aqueous [Cu(C2H8N2)(OH)], distorted T-shaped, singlet, ligand bound by 2 amine N; ligand, in any protonation state: ethylenediamine by ωB97M-V/SMD//B3LYP-D4 with no outer waters => lowest Wiberg bond order from Cu to the ligand's amine N 0.06, highest Wiberg bond order from Cu to the ligand's amine N 0.23, WBO(Cu–OH) 0.28